First-principles data

[r²SCAN] monoclinic La₄IrGe₂ (space group No. 12): stiffness matrix element C46 = -3.8 GPa
[HSE] orthorhombic AgCrUS₄ (space group No. 74): calculated minimum direct band gap = 1.33 eV
[r2SCAN+U] rhombohedral UNpO₄ (space group No. 166): per-atom electron population of the occupied U(6d) states = 1.4, occupied U 6d band center relative to the valence band maximum = -5.16 eV, per-atom electron population of the occupied U(5f) states = 2.7, occupied U 5f band center relative to the valence band maximum = -1.24 eV, per-atom electron population of the occupied Np(6d) states = 1.3, occupied Np 6d band center relative to the valence band maximum = -5.03 eV
[r²SCAN] orthorhombic Ba₂Rh₂Ir₃B₄ (space group No. 69): bulk modulus K = 174 GPa
[r²SCAN] RhPt9Ga2 (space group P4/mmm): density of states at the Fermi level with spin-orbit coupling = 0.86 per eV per atom
[r2SCAN+rVV10] NaScIn2Br6 (space group R3): basal-plane hole effective mass = 3.0 m0, hole effective mass along [001] = 1.1 m0
[r²SCAN] monoclinic Sr₂SiSe₂S₂ (space group No. 11): r2SCAN gap without SOC = 3.02 eV
[r²SCAN] monoclinic Bi₆MgO₇(PO₄)₂ (space group No. 5): electron effective mass = 0.79 m0
[r²SCAN] La2Sc2Ga2O (space group I4/mmm): volume = 23 Å^3/atom
[r²SCAN] monoclinic HfPd₂Au₄ (space group No. 12): optical reflectivity R at 450 nm = 57 %, optical reflectivity R at 550 nm = 55 %, optical reflectivity R at 633 nm = 59 %, optical reflectivity R at 650 nm = 59 %
[r²SCAN] monoclinic CsNdP₄O₁₂ (space group No. 14): electron effective mass mn* (density of states) = 0.62 m0, effective density of states in the conduction band at 300 K = 1.2e+19 cm^-3, energy distance from the lowest conduction band to the next = 0.26 eV, mh = 31 m0, valence-band density-of-states effective mass = 18 m0, effective density of states in the valence band at 300 K = 1.9e+21 cm^-3
[r²SCAN] tetragonal Sr₂Cu₄BiSb₃ (space group No. 115): magnitude of e²qQ/h at the Bi site = 651 MHz, highest-frequency Bi NQR line = 108 MHz
[r²SCAN] LaCoPO (space group P4/nmm): average Bader charge of La = 1.99 e, average Bader charge of Co = 0.14 e, average Bader charge of P = -0.80 e, average Bader charge of O = -1.34 e
[r²SCAN] tetragonal Pd₉Bi₂Te (space group No. 123): optical reflectivity R at 450 nm = 60 %, optical reflectivity R at 550 nm = 64 %, optical reflectivity R at 633 nm = 64 %, optical reflectivity R at 650 nm = 64 %
[r²SCAN] rhombohedral In₄Sn₂Bi (space group No. 166): Vzz at the Sn nucleus = -0.67 ×10²¹ V/m², (Vxx − Vyy)/Vzz at the Sn site = 0.00, Vzz at the Bi nucleus = -19.2 ×10²¹ V/m², (Vxx − Vyy)/Vzz at the Bi site = 0.00, magnitude of e²qQ/h at the Bi site = 196 MHz, highest-frequency Bi NQR line = 32.7 MHz
[r²SCAN] YPd4CuGa2 (space group R-3m): ħω_p = 5.45 eV, √⟨v_F²⟩ = 6.21 ×10⁵ m/s, ρλ = 11.1 ×10⁻¹⁶ Ω m², lowest Drude plasma frequency = 4.15 eV, ħω_p (max) = 5.99 eV, ρλ along the most favorable axis = 9.75 ×10⁻¹⁶ Ω m²